First-principles data

## Ti2Ge (space group I4/mmm)
r²SCAN results
r2SCAN logarithmically averaged phonon energy ħω_log: 19.4 meV
λL (clean limit, r2SCAN): 68 nm
clean-limit coherence length (r2SCAN): 32 nm
Fermi-surface variation of the superconducting energy gap Δ calculated with r2SCAN: 65 %
r2SCAN product λ⟨ω²⟩ of EPC constant and mean square phonon frequency: 405 meV²

## Cs4Cd2GeSiTe8 (space group Pca2_1)
HSE06 results
theoretical Eg^dir: 1.95 eV

## Mg6PN3 (space group Ia-3)
r²SCAN results
calculated density: 2.53 g/cm3
energy relative to competing phases: 149 meV per atom
cohesive energy of the solid: 3.56 eV/atom

## CdV2O4 (space group I4_1/a), temperature: 300, mass of: Cd, mass: 24.3
Boltzmann equation in r2SCAN+U, with Cd's mass set to 24.3 results
remark: without scattering by spins
b-axis κL at 300 K (r2SCAN+U, phonon BTE, one element's mass altered): 15.47 W/m·K
κph ∥ c (300 K, phonon BTE, r2SCAN+U, mass of one atomic species changed): 13.69 W/m·K

## TiBeGe (space group P6_3/mmc), spin-orbit: if heavy
r²SCAN results
r2SCAN square-wire resistivity ρ (w = 8 nm, T = 300 K, any SOC correction included): 44.0 μΩ·cm

## Co3Ni4CuSi16 (space group R-3m), (10-11) slab, spin-unpolarized
r²SCAN results
surface energy per unit area: 1.28 J/m²

## ZnRe2O8 (zinc perrhenate) (space group P-3m1)
HSE06 results
theoretical band gap: 5.45 eV

## Co25Ni4 (space group I-43m)
r2SCAN, for the best-conducting or the mean polarisation results
lowest plasmon excitation energy (polarization-averaged or polarized along the best-conducting direction): 6.44 eV

## CoBe8Ga (space group R-3m), spin-orbit: if heavy
r²SCAN results
r2SCAN square-wire resistivity ρ (w = 8 nm, T = 300 K, any SOC correction included): 37.4 μΩ·cm

## Y2MnO5 (space group C2/m)
Slack's formula on r2SCAN's elastic constants results
lattice thermal conductivity estimated with the Slack equation at 300 K: 5.6 W/m·K

## LiY2MgSn2Bi2 (space group P-4m2)
r2SCAN+rVV10 results
mean atomic volume: 25.8 A^3/atom

## Sn6ON7 (space group R3m)
r²SCAN results
total magnetic moment per atom: 0.00 μ_B/atom

## langbeinite (sulfate of potash magnesia)
HSE06 results
theoretical band gap: 7.60 eV

## ordered W0.5Mo0.5O2 (space group Cmmm), temperature: 100
r2SCAN+U results
4-phonon to total scattering rate ratio τ_4ph⁻¹/τ_tot⁻¹ for heat-carrying modes (phonon BTE, r2SCAN+U, 100 K): 1.1 %
mean free path at which the normalized cumulative κph reaches 0.5 at 100 K in r²SCAN+U BTE calculations: 734.3 nm

## Zr4Mo (space group C2/m)
r²SCAN results
total magnetic moment per atom: 0.00 μ_B/atom

## CdSb2 (space group I4_122), temperature: 300
Boltzmann equation in r2SCAN+rVV10 results
isotropic average of the lattice thermal conductivity tensor at 300 K (Boltzmann transport, r2SCAN meta-GGA): 1.72 W/m·K
lattice thermal conductivity along the least conductive direction at 300 K (BTE, r2SCAN): 1.33 W/m·K
max-to-min anisotropy ratio of the phonon thermal conductivity at 300 K from r²SCAN BTE calculations: 1.90
mean ratio of phonon line width to phonon frequency at 300 K (DFT-BTE, r2SCAN): 3.14 %
ratio of coherence conductivity κc to total lattice thermal conductivity κL at 300 K (BTE with the r2SCAN functional): 5.16 %

## LaFe6Ni2TlSb24 (space group R-3), (3-1-24) slab, spin-unpolarized
r²SCAN results
surface energy per unit area: 1.02 J/m²

## WMoSe2S2 (space group P-6m2), (10-12) slab
r2SCAN+rVV10 results
remark: may be polar
surface energy per unit area: 1.30 J/m²

## β-strontium cyanamide (space group R-3m)
r2SCANh results
theoretical band gap: 4.21 eV

## SnGe3Se4 (space group R3)
B3LYP results
static k value: 16.0

## LiMn3Te4 (space group Pm-3m)
r²SCAN results
bulk modulus K: 53 GPa

## chalcopyrite lithium indium telluride
r2SCAN+rVV10 results
rigidity modulus: 12 GPa
Young modulus: 30 GPa

## Ba3AlN3 (space group P-1)
r²SCAN results
total magnetic moment per atom: 0.00 μ_B/atom

## Cs6Lu8O12(O2)3 (space group P-1), gap: HSE06, wavelength: 589, thickness: 500
r2SCAN with independent particles and HSE06's gap results
spread in the absorption edge across light polarizations: 0.46 eV
linear absorption coefficient at a wavelength of 589 nm: 0.00 per μm
maximum theoretical power conversion efficiency (PCE) of a solar absorber layer 500 nm thick: 1.1 %
independent-particle electronic dielectric constant: 3.44
reciprocal dispersive power: 31.3